Simulation summary

compound; symmetry; functional; remark; highest phonon wavenumber at q = 0 (without LO–TO splitting) [1/cm]
TiTaN; No. 157; GGA-PBEsol; without LO-TO splitting; 610
MgC2; No. 136; GGA-PBEsol; without LO-TO splitting; 1932
KTlO2; P63/mmc; r²SCAN; without LO-TO splitting; 441
HfCuGeSi; P4/nmm; GGA-PBEsol; without LO-TO splitting; 353